DFT results

According to r²SCAN+rVV10, the clean Cu(110) surface after uptake of 8.4 H atoms/nm² (0.72 nm² surface cell) (remark: from a provisional projection) has a ⟨ICOHP⟩ of intact Cu–Cu back bonds, before modification, surface Cu sites taking up 1 added H of -0.88 eV and a mean ICOHP of the intact Cu–Cu back bonds after modification, for surface Cu bonded to 1 added H of -0.80 eV.